Computed values

- NiTa2O6 (nickel tantalate) in P42/mnm, (100) slab, t_film = 4.7 Å: r2SCAN maximum local spin moment 1.667 μB
- BiInSb2Te6 in Pm, 2D sheet, thickness of 2 layers: MGGAC (remark: doubtful) VBM depth below vacuum 5.25 eV